Simulation summary

Task: estimate the r²SCAN+U result for F7K2Mn2Rb (I4/mmm, #139).
Answer: electron density-of-states effective mass 0.53 m_0, effective conduction band density of states (300 K) 9.7e+18 per cm³, spacing of the two lowest conduction bands in the spin channel of the CBM 1.34 eV, valence-band hole effective mass 38 m_0, hole density-of-states effective mass 26 m_0 and effective density of states in the valence band at 300 K 3.4e+21 per cm³

Q: What does DFT-r2SCAN give for cubic double perovskite AlO6SbSr2?
A: The electron density-of-states effective mass is 0.33 m_0, the effective conduction band density of states (300 K) is 4.8e+18 per cm³, the ΔE to next CB is 2.90 eV, the valence-band hole effective mass is 1.7 m_0, the hole density-of-states effective mass is 4.9 m_0 and the effective density of states in the valence band at 300 K is 2.7e+20 per cm³.